Crystal; Symmetry; System; Theory; Remark; Result; experimental value
orthorhombic C₆H₂Br₂N₂O; No. 19; under 3 GPa pressure; r2SCAN+D3(BJ); -; "largest N–ligand distance in the first coordination shell 1.364 Å; volume change -14.23 %"; -
cubic Al₁₂Cr; No. 204; -; PBEsol+SOC; -; calculated electronic band gap 0.00 eV; -
rhombohedral Br₆OsTl; No. 166; -1.5% uniaxial deformation along [112̄0]; GGA-PBEsol; -; net magnetization 0.00 Bohr magnetons per atom; -
monoclinic LaNaO₆Zr₂; No. 15; -; GGA-PBEsol; -; average volume per atom 16.8 Å³ per atom; -
monoclinic AgAl₅Co₂Cu₂; No. 12; -; GGA-PBEsol; -; calculated electronic band gap 0.00 eV; -
trigonal Bi₂Hf₃P₂Zr; No. 156; -; GGA-PBEsol; -; heat of formation -0.93 eV per atom; -
cubic AlMnNb₆; No. 200; -; HISS; -; average volume per atom 16.5 Å³ per atom; -
trigonal BiO₆Ru₂; No. 162; -; GGA-PBEsol; doubtful: the average over energy may be far from the value at the Fermi level itself, and can even change the other way; density of states within about 0.2 eV of the Fermi energy 0.795 states/eV per atom; -
monoclinic HfSe₂Te₂V; No. 8; -; r2SCAN+rVV10; -; "electron spin polarization in an energy window around EF 53.06 %; maximum local spin moment 1.635 μB"; -
trigonal Ag₃AlGa₂S₆; No. 157; ordered P31m structure with 67% unlike-atom pairs; HSE; -; calculated electronic band gap 2.08 eV; -
inverse Heusler CoMn₂Si; No. 216; -; SevenNet-l3i5 (machine-learned potential); -; average volume per atom 11.1 Å³ per atom; -
monoclinic AlCuTi₂; No. 11; -1.2% uniaxial deformation along [100]; GGA-PBEsol; -; "density of states within about 0.2 eV of the Fermi energy 0.751 states/eV per atom; E(ε) − E(0) 0.906 meV/atom; uniaxial normal stress (compression negative) -1.241 GPa"; -
rhombohedral AsSc₂Te; No. 166; +2% uniaxial deformation along [112̄0]; HSE; -; "density of states within about 0.2 eV of the Fermi energy 0.385 states/eV per atom; Fermi velocity averaged over the Fermi surface 5.614 10⁵ m/s; E(ε) − E(0) 3.306 meV/atom; uniaxial normal stress (compression negative) 2.257 GPa"; -
B20 PtAl; P213; -; rev-vdW-DF2; doubtful: it includes the strain energy of another functional's geometry; heat of formation -1.02 eV per atom; formation enthalpy = -47.95 kcal/mol, or -1.04 eV/atom (298 K)
Ni3S4; Fd-3m; at 8 GPa; GGA-PBEsol; -; density of states within about 0.4 eV of the Fermi energy 0.586 states/eV per atom; -
tetragonal GaPt₆Ta; No. 123; -; r²SCAN; -; heat of formation -0.64 eV per atom; -
HfRh3B; Pm-3m; -; r2SCAN+rVV10; -; average volume per atom 13.7 Å³ per atom; -
Hf2ZrSiO8; Cmm2; on the lattice of Hf2TiSiO8; mBJ; -; hole effective mass (harmonic mean over directions) 2.507 m_e; -
monoclinic GeHfO₄; No. 14; -; r²SCAN; -; "crystallographic density Dx 8.064 g/cm3; mean nearest-neighbour (NN) spacing 1.918 Å; a-axis lattice constant 5.497 Å; unit-cell edge length b 4.632 Å; c-axis lattice parameter 5.486 Å; angle β between the conventional lattice vectors a and c 111.7 deg"; -
tetragonal Ba₃Ni₂O₁₂P₂Sr; No. 115; -; GGA-PBEsol; -; heat of formation -2.01 eV per atom; -
orthorhombic Cd₂HgSSe₂; No. 36; -; GGA-PBEsol; doubtful: the gap is so narrow that the bands may be inverted; conduction-band effective mass 0.03 m_e; -
In6GaAlN8; P3m1; +1.2% biaxial strain in the (0001) plane; GFN1-xTB (tight binding); -; "E(ε) − E(0) 2.151 meV/atom; avg. in-plane stress (+ = tension) 1.765 GPa"; -
rhombohedral CaGeLa₂O₆; No. 148; -; GGA-PBEsol; -; ΘD (elastic) 407.7 K; -
orthorhombic Cl₃IO₈Rb₄; No. 44; +2% uniaxial deformation along [010]; HSE06+BSE; -; binding energy of the first direct exciton 2.122 eV; -
rhombohedral Br₆MoRb; No. 166; -; MACE-MPA-0 (machine-learned potential); without LO-TO splitting; maximum zone-center phonon frequency (no LO-TO splitting) 221 cm-1; -
tetragonal Al₃Co₂Ni; No. 123; -; EAM (force field); -; average volume per atom 13.2 Å³ per atom; -
orthorhombic FeS₃U; No. 63; +2.4% uniaxial deformation along [001]; GGA-PBEsol; -; net magnetization 0.40 Bohr magnetons per atom; -
tetragonal CuPt₂Sc; No. 123; -; r²SCAN; -; calculated electronic band gap 0.00 eV; -
rhombohedral AsSbSc₂; No. 166; -; SCAN; -; "density of states within about 0.2 eV of the Fermi energy 0.155 states/eV per atom; Fermi velocity averaged over the Fermi surface 6.650 10⁵ m/s"; -
rhombohedral HfMgO₆Sc₂; No. 146; -; GGA-PBEsol; -; ε(0) 17.3; -
cubic TeZn; No. 216; [110], [001] shear strain component = +2.4%; MACE-MPA-0+D3(BJ) (machine-learned potential); -; "E(ε) − E(0) 1.498 meV/atom; τ 0.700 GPa"; -
TiNiGa; P-62m; -; GGA-PBEsol; -; calculated electronic band gap 0.00 eV; -